Computed values

reaction Cu(hfac)(cod)* → Cu(CF3C(O)CC(CF3)O)(cod)* + H* on Al-terminated θ-CuAl2(001) precovered with 21.9 Cu per nm², 1.83 nm² cell, cod: 1,5-cyclooctadiene, hfac: hexafluoroacetylacetonate
functional: harmonic transition-state theory on RPBE//rev-vdW-DF2
remark: the barrier may be far too high, as the path may not begin at the reactant's lowest pose; counts from the reactant's rearranged layer; the top may be too high, as its layer is in a higher form than the reactant's; the layer is metastable; may be too fast, as any rise to the separated fragments isn't counted
log10 of the reactive sticking coefficient at 300 °C: -17.6